DFT results

amorphous InGaZnO4 quenched at 270 K/ps, O atom (bonded to 2 In and 1 Ga at 1.90 to 2.42 Å), defect-free, melt-quenched sample 3
functional: r²SCAN
remark: such values missed their lab check; a learned potential made the glass; the sign means little, as η is near 1
quadrupole coupling C_Q of ¹⁷O: -3.93 MHz
field-gradient asymmetry η: 0.99